Relaxed structures from a DFT study of Na on Cu's site next to a vacancy of Cu in Cu2O (Pn-3m)

They can include metastable forms and reference structures, such as a clean host or a free molecule. Learned potentials proposed many of the starting structures, and made any amorphous part.

A periodic cell (Cu78NaO40, charge -1), relaxed in HSE06:
119
Lattice="-8.5633 4.2816 8.5633 8.5633 -8.5633 4.2816 8.5633 4.2816 8.5633" pbc="T T T"
Cu 1.047 -1.068 1.043
O 2.138 -2.118 2.123
Cu 1.079 1.132 3.132
Cu 3.216 -1.033 3.179
O 0.038 0.039 4.228
O 4.303 0.037 4.239
O 4.268 -4.277 4.266
Cu 7.455 -7.518 5.322
Cu 5.32 -5.364 5.34
Cu 3.212 -3.191 5.337
Cu 1.099 -1.029 5.313
Cu 5.34 -1.038 5.339
Cu -1.047 1.08 5.321
Cu 3.226 1.1 5.306
Cu 7.436 -3.195 5.361
O 6.381 2.158 6.348
O 6.378 -6.452 6.405
O 2.154 -2.104 6.404
O 6.378 -2.111 6.439
O -2.136 2.122 6.413
O 2.149 2.168 6.367
Cu 7.455 3.204 7.437
Cu 7.436 -5.368 7.482
Cu 1.109 -3.188 7.488
Cu 5.32 -3.199 7.503
Cu -0.983 -1.02 7.509
Cu 3.225 -1.039 7.484
Cu 7.455 -1.045 7.522
Cu -3.224 1.061 7.478
Cu 1.11 1.105 7.476
Cu 5.34 1.096 7.458
Cu -5.368 3.202 7.511
Cu -1.05 3.183 7.479
Cu 3.226 3.215 7.458
Cu 9.469 -3.104 7.567
O 0.063 4.229 8.534
O 4.267 -4.286 8.577
O 8.471 -4.288 8.581
O 4.296 0.026 8.56
O 8.526 0.021 8.608
O 0.063 0.053 8.591
O -4.316 4.28 8.591
O 4.296 4.256 8.565
Cu 5.344 -5.363 9.641
Cu 9.595 -5.338 9.615
Cu 11.846 -3.201 9.588
Cu 9.626 -1.073 9.641
Cu -1.05 1.098 9.646
Cu -3.224 3.221 9.647
Cu 1.11 3.177 9.649
Cu 3.215 -3.202 9.656
Cu 7.436 -3.214 9.664
Cu 5.345 -1.054 9.65
Cu 1.116 -1.039 9.661
Cu 3.226 1.067 9.667
Cu 7.455 1.077 9.688
Cu 5.34 3.186 9.667
O 10.732 -2.162 10.671
O 2.169 -2.12 10.736
O 6.399 -2.133 10.737
O -2.136 2.16 10.712
O 2.149 2.114 10.758
O 6.382 2.124 10.776
Cu 9.679 -3.242 11.745
Cu -1.127 -1.068 11.743
Cu -3.142 5.35 11.744
Cu 1.063 -3.209 11.766
Cu 5.327 -3.215 11.804
Cu 13.908 -3.228 11.756
Cu 3.283 -1.08 11.818
Cu 7.517 -1.076 11.782
Cu 11.779 -1.08 11.751
Cu -3.219 1.081 11.766
Cu 1.032 1.057 11.791
Cu 9.658 1.076 11.763
Cu -1.047 3.202 11.804
Cu 3.226 3.182 11.819
Cu 7.496 3.22 11.781
Cu 1.1 5.31 11.812
Cu 5.339 5.319 11.786
Cu 5.342 1.015 11.861
O -0.092 0.007 12.826
O 8.619 -0.015 12.84
O 4.332 -0.07 12.936
O 0.038 4.243 12.898
O 4.303 4.245 12.886
Cu 0.905 -1.177 13.84
Cu 5.523 -1.145 13.817
Cu 7.58 -3.262 13.898
Cu 3.137 -3.188 13.902
Cu 11.788 -3.242 13.923
Cu 9.673 -1.093 13.919
Cu 7.567 1.074 13.919
Cu 5.421 3.214 13.944
Cu -1.067 5.344 13.907
Cu 3.216 5.314 13.946
Cu 1.079 3.149 13.993
O 2.094 -2.064 14.909
O 6.539 -2.179 14.97
O 10.718 -2.178 15.002
Na 3.209 0 14.985
O 6.539 2.179 14.999
O 2.138 6.399 15.002
O 2.094 2.064 15.06
Cu 7.567 -1.074 16.051
Cu 11.775 -1.09 16.07
Cu 3.137 3.188 16.068
Cu 1.047 5.349 16.082
Cu 5.523 1.145 16.153
O 4.332 0.07 17.033
O 8.619 0.015 17.13
O 4.247 4.283 17.098
Cu 5.341 -1.015 18.108
Cu 9.658 -1.076 18.207
Cu 7.517 1.076 18.187
Cu 5.327 3.215 18.166
Cu 3.195 5.361 18.178
O 6.399 2.133 19.233
O 8.526 -0.021 21.362

A periodic cell (Cu78NaO40, charge -1), relaxed in DD-r2SCAN (12.1% exact exchange):
119
Lattice="-8.4975 4.2487 8.4975 8.4975 -8.4975 4.2487 8.4975 4.2487 8.4975" pbc="T T T"
Cu 1.038 -1.062 1.035
O 2.126 -2.098 2.108
Cu 1.085 1.136 3.133
Cu 3.196 -1.02 3.155
O 4.229 -4.248 4.23
O 0.041 0.042 4.2
O 4.278 0.042 4.206
Cu 7.397 -7.46 5.28
Cu 5.275 -5.325 5.298
Cu 3.186 -3.169 5.296
Cu 7.378 -3.179 5.325
Cu 1.095 -1.02 5.276
Cu 5.303 -1.028 5.298
Cu -1.04 1.073 5.283
Cu 3.2 1.087 5.268
O 6.33 2.138 6.295
O 2.123 2.151 6.311
O 6.33 -6.401 6.355
O 2.141 -2.088 6.359
O 6.33 -2.096 6.391
O -2.125 2.105 6.366
Cu 7.378 -5.319 7.421
Cu 1.104 -3.165 7.434
Cu 5.275 -3.172 7.448
Cu 3.201 -1.029 7.431
Cu -3.207 1.048 7.418
Cu 1.097 1.096 7.418
Cu 5.296 1.088 7.401
Cu -1.045 3.159 7.421
Cu 3.196 3.188 7.395
Cu 7.395 3.179 7.375
Cu 9.389 -3.059 7.491
Cu -0.975 -1.017 7.46
Cu 7.398 -1.037 7.467
Cu -5.331 3.181 7.458
O 4.229 -4.249 8.516
O 8.406 -4.239 8.507
O 4.26 0.032 8.501
O 8.459 0.024 8.544
O 0.064 0.052 8.53
O 0.064 4.197 8.465
O 4.26 4.217 8.494
O -4.295 4.256 8.536
Cu 9.51 -5.29 9.539
Cu 11.747 -3.202 9.501
Cu 5.299 -5.319 9.57
Cu 3.19 -3.171 9.592
Cu 7.374 -3.183 9.59
Cu 9.553 -1.068 9.562
Cu 1.11 -1.028 9.597
Cu 5.301 -1.042 9.58
Cu -1.045 1.09 9.574
Cu 3.196 1.061 9.601
Cu 7.396 1.07 9.62
Cu -3.206 3.201 9.577
Cu 1.097 3.153 9.578
Cu 5.297 3.161 9.594
O 10.654 -2.154 10.575
O -2.125 2.145 10.629
O 2.157 -2.095 10.669
O 6.343 -2.113 10.661
O 2.123 2.098 10.685
O 6.331 2.111 10.7
Cu 9.608 -3.221 11.647
Cu -3.109 5.311 11.648
Cu 1.055 -3.181 11.683
Cu 5.277 -3.184 11.722
Cu 13.798 -3.207 11.663
Cu -1.124 -1.065 11.653
Cu 7.457 -1.066 11.695
Cu 11.687 -1.078 11.653
Cu 3.251 -1.047 11.742
Cu 1.013 1.042 11.705
Cu -3.199 1.071 11.673
Cu 9.586 1.072 11.674
Cu -1.04 3.177 11.712
Cu 3.201 3.162 11.728
Cu 7.441 3.199 11.695
Cu 1.095 5.269 11.719
Cu 5.303 5.277 11.697
Cu 5.285 1.032 11.784
O -0.092 -0.009 12.736
O 8.554 -0.012 12.742
O 0.041 4.208 12.796
O 4.278 4.207 12.79
O 4.275 -0.03 12.86
Cu 5.481 -1.113 13.695
Cu 3.116 -3.152 13.822
Cu 7.522 -3.231 13.784
Cu 11.698 -3.22 13.813
Cu 0.892 -1.19 13.753
Cu 9.602 -1.083 13.81
Cu 7.509 1.062 13.82
Cu 5.389 3.187 13.846
Cu -1.058 5.299 13.798
Cu 3.197 5.269 13.84
Cu 1.085 3.114 13.863
O 6.486 -2.15 14.842
O 2.098 -2.025 14.833
O 10.638 -2.161 14.885
Na 3.179 0 14.87
O 2.098 2.026 14.908
O 6.485 2.15 14.901
O 2.126 6.346 14.888
Cu 7.509 -1.062 15.922
Cu 11.684 -1.08 15.948
Cu 3.115 3.152 15.92
Cu 5.481 1.113 16.047
Cu 1.038 5.31 15.961
O 4.273 0.03 16.881
O -0.039 8.473 16.949
O 8.554 0.012 17
O 4.202 4.241 16.957
Cu 5.284 -1.031 17.957
Cu 7.457 1.066 18.047
Cu 5.277 3.184 18.019
Cu 3.166 5.317 18.035
Cu 9.586 -1.072 18.068
O 6.343 2.113 19.08

A periodic cell (Cu78NaO40, charge -1), relaxed in r2SCAN:
119
Lattice="-8.4939 4.2469 8.4939 8.4939 -8.4939 4.2469 8.4939 4.2469 8.4939" pbc="T T T"
Cu 1.042 -1.067 1.036
O 2.134 -2.09 2.116
Cu 1.094 1.134 3.144
Cu 3.206 -1.013 3.164
O 4.228 -4.245 4.229
O 0.044 0.038 4.201
O 4.289 0.049 4.214
Cu 7.402 -7.454 5.276
Cu 5.276 -5.321 5.296
Cu 3.185 -3.169 5.299
Cu 7.388 -3.188 5.328
Cu 1.097 -1.021 5.281
Cu 5.312 -1.029 5.301
Cu -1.041 1.068 5.283
Cu 3.199 1.069 5.29
O 2.108 2.143 6.309
O 6.326 2.135 6.293
O 6.337 -6.392 6.352
O 2.14 -2.09 6.365
O 6.338 -2.101 6.389
O -2.128 2.099 6.366
Cu 7.387 -5.306 7.413
Cu 1.102 -3.17 7.436
Cu 5.277 -3.173 7.445
Cu 3.2 -1.026 7.434
Cu -3.213 1.041 7.414
Cu 1.087 1.089 7.421
Cu 5.291 1.087 7.399
Cu -1.047 3.161 7.412
Cu 3.186 3.183 7.386
Cu 7.394 3.175 7.371
Cu 9.377 -3.01 7.48
Cu -0.982 -1.028 7.465
Cu 7.402 -1.04 7.465
Cu -5.33 3.179 7.451
O 4.228 -4.248 8.512
O 8.419 -4.222 8.492
O 0.058 0.042 8.534
O 4.256 0.036 8.505
O 8.458 0.031 8.539
O 0.058 4.205 8.454
O 4.256 4.211 8.483
O -4.305 4.26 8.533
Cu 9.489 -5.286 9.547
Cu 11.75 -3.211 9.502
Cu 9.554 -1.067 9.549
Cu 5.296 -5.319 9.566
Cu 3.19 -3.172 9.591
Cu 7.376 -3.181 9.58
Cu 1.111 -1.031 9.601
Cu 5.299 -1.044 9.575
Cu -1.047 1.087 9.576
Cu 3.186 1.064 9.602
Cu 7.394 1.072 9.617
Cu -3.213 3.206 9.574
Cu 1.087 3.158 9.567
Cu 5.291 3.161 9.589
O 10.656 -2.152 10.563
O -2.128 2.149 10.622
O 2.162 -2.095 10.673
O 6.341 -2.117 10.653
O 2.108 2.104 10.679
O 6.327 2.112 10.695
Cu 9.604 -3.216 11.634
Cu 11.684 -1.075 11.645
Cu -3.089 5.301 11.641
Cu 1.06 -3.18 11.686
Cu 5.269 -3.179 11.719
Cu 13.793 -3.203 11.661
Cu -1.118 -1.066 11.655
Cu 7.45 -1.064 11.688
Cu 3.257 -1.036 11.733
Cu 0.995 1.039 11.688
Cu -3.198 1.073 11.669
Cu 9.583 1.078 11.672
Cu -1.041 3.179 11.705
Cu 3.2 3.178 11.698
Cu 7.437 3.196 11.693
Cu 1.097 5.268 11.707
Cu 5.312 5.276 11.687
Cu 5.274 1.04 11.777
O -0.075 -0.025 12.743
O 8.544 -0.005 12.733
O 0.044 4.21 12.787
O 4.289 4.198 12.775
O 4.252 -0.001 12.861
Cu 5.484 -1.101 13.648
Cu 3.105 -3.155 13.83
Cu 7.511 -3.219 13.771
Cu 11.693 -3.22 13.802
Cu 0.883 -1.237 13.755
Cu 9.595 -1.077 13.799
Cu 7.496 1.056 13.823
Cu 1.094 3.113 13.844
Cu 5.405 3.193 13.841
Cu -1.057 5.299 13.789
Cu 3.206 5.26 13.824
O 6.468 -2.136 14.82
O 10.634 -2.156 14.87
O 2.117 -2.016 14.858
Na 3.174 0 14.864
O 2.116 2.017 14.871
O 6.469 2.136 14.909
O 2.134 6.337 14.871
Cu 7.496 -1.056 15.906
Cu 11.679 -1.078 15.936
Cu 3.104 3.155 15.899
Cu 1.043 5.314 15.952
Cu 5.484 1.101 16.081
O 4.251 0.001 16.867
O 4.189 4.234 16.949
O -0.036 8.463 16.943
O 8.544 0.006 16.996
Cu 5.273 -1.04 17.952
Cu 7.45 1.064 18.041
Cu 5.269 3.179 18.009
Cu 3.164 5.315 18.031
Cu 9.583 -1.078 18.057
O 6.341 2.117 19.075
